When defect complex V_O + 2 H near the heterointerface of a monoclinic HfO2(001) film on amorphous SiO2 (2.5 Å from interface 1 in m-HfO2) is calculated with HSE06 (remark: one site in one model; the passivant doesn't stay bonded at the defect; its depth differs with its charge; this method missed its lab check), the transition level above valence band of monoclinic HfO2 (+4/+2) is 2.04 eV.